| formula | symmetry | case | method | change in net magnetic moment [μ_B] |
|---|---|---|---|---|
| ilmenite-type ZnTiO3 | R-3 | neutral Zn vacancy, Zn-rich | DFT-r2SCAN | 0.0 |
| TiSn9O20 | C2/m, no. 12 | neutral Sn-site vacancy, 4i site at (0.2, 0, 0.2), Sn-rich conditions | DFT-r2SCAN | 0.0 |